compound	space group	system	theory	result
TaTiN2	P-6m2	-	DFT (PBE)	volume 10.4 Å³ per atom
In2Pd8Se	P4/mmm, #123	+4.5% shear strain between [100] and [001]	DFT-LDA	density of states within about 0.4 eV of the Fermi level 0.360 states/eV per atom; energy relative to the unstrained cell 7.666 meV/atom; shear stress 3.535 GPa